| Compound | Case | Functional | Remark | Result |
|---|---|---|---|---|
| gas-phase bond fission of HNC yielding NH + C | parent molecule: hydrogen isocyanide | B2GP-PLYP-D3(BJ)//ωB97X-D3(BJ) | not checked against measurements | bond dissociation energy at 0 K 8.96 eV |
| the reaction Rh(CH2CHCH2)(CO)* → Rh(CH2CHCH2)* + CO* on Al/Rh-terminated RhAl(110) | - | harmonic transition-state theory on rev-vdW-DF2 | this method missed its lab check on barriers | log10 of the forward rate constant in s⁻¹ (200 °C) 5.4; log10 of the forward rate constant in s⁻¹ (300 °C) 6.6; log10 of the forward rate constant in s⁻¹ (400 °C) 7.5; log10 of the backward rate constant in s⁻¹ (300 °C, per site at unit coverages) 9.4 |
| diamond cubic silicon | tin–vacancy complex (Sn_Si–V_Si), lowest-energy configuration for each charge state | DFT-HSE06 | the spin is unsure | transition level above valence band (0/-1) 0.70 eV; pressure coefficient of the transition level's height above the valence band (0/-1) -4 meV/GPa; pressure coefficient of the transition level's depth below the conduction band (0/-1) -14 meV/GPa |
| gas-phase reaction SiMe2Cl2 + HF → SiMe2FCl + HCl | - | PBE0-D3(BJ) | - | reaction enthalpy at 298 K -37.7 kJ/mol; reaction entropy at 298 K and 1 bar 8 J/(mol K) |